Computed values

Compound & Symmetry & Method & Result \\
\hline
LaPt$_{2}$Sb$_{2}$ & #11 & DFT-r2SCAN & electron occupation of the 5s subshell per antimony atom 1.6; occupied Sb 5s band centre relative to E$_{F}$ -10.07 eV; electron occupation of the 5p subshell per antimony atom 3.4; occupied Sb 5p band centre relative to E$_{F}$ -4.06 eV \\
YCo2Si2 & I4/mmm & DFT-r2SCAN & reflectivity for light of wavelength 450 nm 42 %; reflectivity for light of wavelength 550 nm 40 %; reflectivity for light of wavelength 633 nm 49 %; reflectivity for light of wavelength 650 nm 50 % \\
Cs$_{4}$Mn$_{2}$PdF$_{12}$ & #141 & r²SCAN+U & splitting between the top valence band and the next same-spin band 0.00 eV \\
TeOF2 & P21 & r²SCAN+rVV10 & mean Bader charge on tellurium atoms 2.66 e; mean Bader charge on oxygen atoms -1.19 e; mean Bader charge on fluorine atoms -0.74 e \\